First-principles data

Q: What does rev-vdW-DF2 give for substitutional Pt at a site 3.0 Å below the Ru(10-10) surface?
A: The Δz of Pt from the topmost clean-surface atoms (positive outward) is -3.01 angstrom, the displacement Δr of Pt from its nominal lattice site is 0.01 angstrom, the closest platinum–ruthenium contact distance is 2.68 angstrom, the Bader charge on Pt is -0.46 e and the largest atomic displacement in the host lattice is 0.04 angstrom.

Task: estimate the rev-vdW-DF2 result for Pt in place of one Mo atom 5.0 Å below the Si-terminated tetragonal MoSi2(112) surface.
Answer: Δz of Pt from the topmost clean-surface atoms (positive outward) -5.01 angstrom, displacement Δr of Pt from its nominal lattice site 0.03 angstrom, closest platinum–silicon contact distance 2.63 angstrom, closest platinum–molybdenum contact distance 3.14 angstrom, Bader charge on Pt -1.11 e and largest atomic displacement in the host lattice 0.27 angstrom

Q: What does rev-vdW-DF2 give for Pt in place of one Al atom 2.2 Å below the Al/Rh-terminated RhAl(110) surface?
A: The Δz of Pt from the topmost clean-surface atoms (positive outward) is -2.15 angstrom, the displacement Δr of Pt from its nominal lattice site is 0.03 angstrom, the closest platinum–rhodium contact distance is 2.60 angstrom, the closest platinum–aluminum contact distance is 2.94 angstrom, the Bader charge on Pt is -0.58 e and the largest atomic displacement in the host lattice is 0.14 angstrom.

Q: What does rev-vdW-DF2 give for substitutional Pt at the Ru site 2.2 Å below the Ru/Si-terminated (110) surface of CsCl-type RuSi?
A: The Δz of Pt from the topmost clean-surface atoms (positive outward) is -2.21 angstrom, the displacement Δr of Pt from its nominal lattice site is 0.00 angstrom, the closest platinum–silicon contact distance is 2.56 angstrom, the closest platinum–ruthenium contact distance is 2.85 angstrom, the Bader charge on Pt is -1.00 e and the largest atomic displacement in the host lattice is 0.19 angstrom.

Task: estimate the rev-vdW-DF2 result for Pt in place of one Si atom in the top plane of the Si-terminated NbSi2(10-12) surface.
Answer: Δz of Pt from the topmost clean-surface atoms (positive outward) 0.22 angstrom, displacement Δr of Pt from its nominal lattice site 0.24 angstrom, closest platinum–niobium contact distance 2.68 angstrom, closest platinum–silicon contact distance 2.68 angstrom, Bader charge on Pt -0.88 e and largest atomic displacement in the host lattice 0.11 angstrom

Q: What does rev-vdW-DF2 give for Pt_Ni in NiAl(110) (Al/Ni-terminated, site depth 4.2 Å)?
A: The Δz of Pt from the topmost clean-surface atoms (positive outward) is -4.13 angstrom, the displacement Δr of Pt from its nominal lattice site is 0.03 angstrom, the closest platinum–aluminum contact distance is 2.56 angstrom, the closest platinum–nickel contact distance is 2.86 angstrom, the Bader charge on Pt is -2.73 e and the largest atomic displacement in the host lattice is 0.12 angstrom.

Task: estimate the rev-vdW-DF2 result for Pt_Ir in IrAl(110) (Al/Ir-terminated, site depth 2.3 Å).
Answer: Δz of Pt from the topmost clean-surface atoms (positive outward) -2.32 angstrom, displacement Δr of Pt from its nominal lattice site 0.02 angstrom, closest platinum–aluminum contact distance 2.58 angstrom, closest platinum–iridium contact distance 2.97 angstrom, Bader charge on Pt -1.67 e and largest atomic displacement in the host lattice 0.09 angstrom

Q: What does rev-vdW-DF2 give for substitutional Pt on one Si site 0.6 Å below the Si-terminated C54-TiSi2(111) surface (a < b < c setting) (remark: the clean surface is partly reconstructed; metastable, as a structure with a displaced host atom lies lower)?
A: The Δz of Pt from the topmost clean-surface atoms (positive outward) is -0.54 angstrom, the displacement Δr of Pt from its nominal lattice site is 0.17 angstrom, the closest platinum–silicon contact distance is 2.41 angstrom, the closest platinum–titanium contact distance is 2.56 angstrom, the Bader charge on Pt is -1.28 e and the largest atomic displacement in the host lattice is 0.11 angstrom.

Q: What does rev-vdW-DF2 give for substitutional Pt at a site 2.1 Å below the Mo(110) surface?
A: The Δz of Pt from the topmost clean-surface atoms (positive outward) is -2.17 angstrom, the displacement Δr of Pt from its nominal lattice site is 0.04 angstrom, the closest platinum–molybdenum contact distance is 2.76 angstrom, the Bader charge on Pt is -1.16 e and the largest atomic displacement in the host lattice is 0.14 angstrom.

Task: estimate the rev-vdW-DF2 result for one Pt atom filling a single Ni vacancy 0.5 Å beneath the Ni/Si-terminated (111) facet of NiSi (b < a < c setting).
Answer: Δz of Pt from the topmost clean-surface atoms (positive outward) -0.37 angstrom, displacement Δr of Pt from its nominal lattice site 0.17 angstrom, closest platinum–silicon contact distance 2.39 angstrom, closest platinum–nickel contact distance 2.68 angstrom, Bader charge on Pt -1.25 e and largest atomic displacement in the host lattice 0.20 angstrom

Q: What does rev-vdW-DF2 give for a substitutional Pt atom in the top layer of Pd(111)?
A: The Δz of Pt from the topmost clean-surface atoms (positive outward) is -0.05 angstrom, the displacement Δr of Pt from its nominal lattice site is 0.05 angstrom, the closest platinum–palladium contact distance is 2.74 angstrom, the Bader charge on Pt is -0.20 e and the largest atomic displacement in the host lattice is 0.02 angstrom.

Q: What does rev-vdW-DF2 give for a substitutional Pt atom in the top layer of Rh(100)?
A: The Δz of Pt from the topmost clean-surface atoms (positive outward) is 0.06 angstrom, the displacement Δr of Pt from its nominal lattice site is 0.06 angstrom, the closest platinum–rhodium contact distance is 2.69 angstrom, the Bader charge on Pt is -0.30 e and the largest atomic displacement in the host lattice is 0.02 angstrom.

Task: estimate the rev-vdW-DF2 result for Pt in place of one Ni atom 0.7 Å below the Si-terminated NiSi2(111) surface.
Answer: Δz of Pt from the topmost clean-surface atoms (positive outward) -0.60 angstrom, displacement Δr of Pt from its nominal lattice site 0.11 angstrom, closest platinum–silicon contact distance 2.43 angstrom, Bader charge on Pt -1.85 e and largest atomic displacement in the host lattice 0.15 angstrom

Task: estimate the rev-vdW-DF2 result for substitutional Pt at a site 4.4 Å below the W(110) surface.
Answer: Δz of Pt from the topmost clean-surface atoms (positive outward) -4.44 angstrom, displacement Δr of Pt from its nominal lattice site 0.02 angstrom, closest platinum–tungsten contact distance 2.77 angstrom, Bader charge on Pt -1.14 e and largest atomic displacement in the host lattice 0.05 angstrom

Q: What does rev-vdW-DF2 give for Al-terminated Al3Ta(110) with one Ta atom 4.0 Å below the surface replaced by Pt?
A: The Δz of Pt from the topmost clean-surface atoms (positive outward) is -3.49 angstrom, the displacement Δr of Pt from its nominal lattice site is 0.48 angstrom, the closest platinum–aluminum contact distance is 2.63 angstrom, the Bader charge on Pt is -2.60 e and the largest atomic displacement in the host lattice is 0.19 angstrom.

Q: What does rev-vdW-DF2 give for substitutional Pt on one Al site 2.3 Å below the Al-terminated θ-CuAl2(001) surface?
A: The Δz of Pt from the topmost clean-surface atoms (positive outward) is -2.57 angstrom, the displacement Δr of Pt from its nominal lattice site is 0.42 angstrom, the closest platinum–aluminum contact distance is 2.50 angstrom, the closest platinum–copper contact distance is 2.66 angstrom, the Bader charge on Pt is -2.06 e and the largest atomic displacement in the host lattice is 0.43 angstrom.

Task: estimate the rev-vdW-DF2 result for Pt in place of one Ir atom 0.6 Å below the Si-terminated IrSi(011) surface (axes b < a < c).
Answer: Δz of Pt from the topmost clean-surface atoms (positive outward) -0.52 angstrom, displacement Δr of Pt from its nominal lattice site 0.10 angstrom, closest platinum–silicon contact distance 2.43 angstrom, closest platinum–iridium contact distance 2.81 angstrom, Bader charge on Pt -1.06 e and largest atomic displacement in the host lattice 0.13 angstrom

Task: estimate the rev-vdW-DF2 result for one Pt-for-Al substitution 5.8 Å deep in RuAl(100) with Al termination.
Answer: Δz of Pt from the topmost clean-surface atoms (positive outward) -5.77 angstrom, displacement Δr of Pt from its nominal lattice site 0.03 angstrom, closest platinum–ruthenium contact distance 2.61 angstrom, closest platinum–aluminum contact distance 2.97 angstrom, Bader charge on Pt -0.58 e and largest atomic displacement in the host lattice 0.07 angstrom

Task: estimate the rev-vdW-DF2 result for a substitutional Pt atom in the top layer of Cu(110).
Answer: Δz of Pt from the topmost clean-surface atoms (positive outward) 0.07 angstrom, displacement Δr of Pt from its nominal lattice site 0.07 angstrom, closest platinum–copper contact distance 2.55 angstrom, Bader charge on Pt -0.56 e and largest atomic displacement in the host lattice 0.04 angstrom